First-principles data

An Al atom (bonded to 1 O at 1.72 Å and 3 N at 1.81 to 1.94 Å; 0.8 Å into the amorphous Si3N4 from the interface) in a stack of amorphous Al₂O₃ film on amorphous Si₃N₄ was studied in r2SCAN ΔSCF on HSE06 geometries (remark: atoms' shifts narrowly missed their lab check; one small model of the interface; the frozen core made Al's shifts 12% off in test molecules; the band offset between the layers probably has the wrong sign), where its ΔBE(Al 2p) vs. the amorphous Al₂O₃ interior mean equals -1.71 eV.

H₂O adsorbed on Ru(0001)-(2×2)-O with 0.25 ML O in hcp hollows (molecularly adsorbed at 0.99 per nm²) was studied in rev-vdW-DF2 (remark: not checked against measurements), where its adsorbate binding energy E_b (more negative = stronger binding) equals -0.85 eV.

A Zn atom (bonded to 4 O; 3.44 Å from the defect) at interstitial H (charge -1; as H on metal; nearest metals Zn at 1.6 Å, Zn at 1.7 Å, Zn at 3.2 Å, Zn at 3.2 Å and Zn at 3.2 Å) in gallium zinc oxide (amorphous, 1 Ga per 5 Zn) was studied in HSE06 on r2SCAN geometries (remark: such values missed their lab check; a learned potential made the glass; usually not the lowest form at this charge), where its ⁶⁷Zn quadrupole coupling constant (C_Q) equals -15.0 MHz.

the gas-phase reaction TeF → Te + F was studied in PBE0-D3(BJ) (remark: spin-orbit coupling is treated only roughly), where its initial-state Te-F bond length for the ligand that is lost equals 1.904 Å, its sum of Wiberg-Mayer bond orders to the leaving ligand equals 0.76, its relaxed force constant of the bond that breaks equals 392 N/m, its QTAIM charge of the leaving ligand in the reactant equals -0.66 e and its non-ZPE-corrected dissociation energy to fragments in their unrelaxed geometries equals 344 kJ mol⁻¹.

Within r2SCAN+rVV10, AlMe2Cl adsorbate on pristine IrO₂(110) (molecularly adsorbed at 0.83 per nm²) (remark: the thin slab distorts; at best metastable, as a reacted form is lower in r2SCAN+rVV10) is found to have a surface deformation energy of 0.27 eV, an adsorbate deformation energy of 1.09 eV, an adsorbate-surface interaction energy relative to the deformed fragments of -4.83 eV and an E_c^nl contribution to E_ads of -0.44 eV.

outward transport of hydrogen atoms at the NiSi₂ (111) facet terminated by silicon (the most weakly bound atom of an adsorbed layer of 9.8 H atoms/nm² (5 per cell), with the others left on the surface, from its most stable site up to 2.58 Å deep to that on the surface, no tunneling) was studied in BEEF-vdW + harmonic transition-state theory on rescaled rev-vdW-DF2 geometries and vibrations (remark: not checked against measurements), where its base-10 logarithm of the rate constant in s⁻¹ at 200 °C equals 9.6, its base-10 logarithm of the rate constant in s⁻¹ at 300 °C equals 10.3 and its base-10 logarithm of the rate constant in s⁻¹ at 400 °C equals 10.7.

the gas-phase reaction ScEt3 → ScHEt2 + C2H4 was studied in ωB97M(2)//PBE0-D3(BJ) (remark: not checked against measurements; the saddle lies below the separated products), where its single-step barrier height in enthalpy at 298 K equals 78.0 kJ mol⁻¹.

Within r2SCAN+rVV10//rev-vdW-DF2, AlH3(N(CH3)3) adsorbed on Al/Ni-terminated NiAl(110) precovered with 1.2 acac per nm² (1.64 nm² cell, acac: acetylacetonate) (remark: the same calculation in rev-vdW-DF2 missed its lab check on clean surfaces) is found to have an adsorption energy ΔE_ads (exothermic negative) of -2.20 eV.

Within transition-state theory on optB88-vdW//r2SCAN+rVV10, MoO2Cl2 adsorbed on a full inhibitor layer of pyridine (bound by pyridine → C5H4N* + ½ H2; 4.5 per nm²) on clean TiN(100) (1.78 nm² of surface per supercell) (remark: not checked against measurements; the adsorbed precursor is ionized, so this holds only at about one per cell; with estimated vibrations) is found to have an Arrhenius activation energy E_a,des for desorption of the intact molecule, T = 400 °C of 1.00 eV, a log10 of the molecular desorption rate constant in s⁻¹ at 250 °C of 6.7, a log10 of the molecular desorption rate constant in s⁻¹ at 400 °C of 8.9 and a log10 of the molecular desorption rate constant in s⁻¹ at 550 °C of 10.3.

Within r2SCAN+rVV10, the etch step (*O)3SiF + H2O(g) → (*O)2SiF(OH) + *OH (H2O breaking the Si-O back bond) on low-cristobalite SiO₂(101) surface with 4.9 F per 100 Å² (simulation box with 1.63 nm² in-plane area) (remark: this method missed its lab check on barriers) is found to have a barrier height ΔE‡ above the adsorbed pre-reaction complex of 1.24 eV, a barrier height relative to the separated reactants of 0.89 eV, a reverse barrier height of 0.60 eV and an overall forward barrier (maximum energy rise between any two states in reaction order) of 1.24 eV.

Within rev-vdW-DF2, the reaction Cu(hfac)(cod)* + H* → Cu(cod)* + Hhfac* on Al-terminated θ-CuAl2(001) (Hhfac: hexafluoroacetylacetone (enol), cod: 1,5-cyclooctadiene, hfac: hexafluoroacetylacetonate) (remark: this method puts whole depositions too far uphill; a bond is so stretched that an adsorbate may be little more than its pieces) is found to have a ΔE_r (each adsorbed species calculated separately) of -0.83 eV.

the gas-phase reaction Ti(NMe2)3(OEt) → TiH(NMe2)3 + MeCHO was studied in ωB97M(2)//PBE0-D3(BJ) (remark: not checked against measurements), where its reaction enthalpy ΔH_r at T = 298 K equals 224.0 kJ mol⁻¹.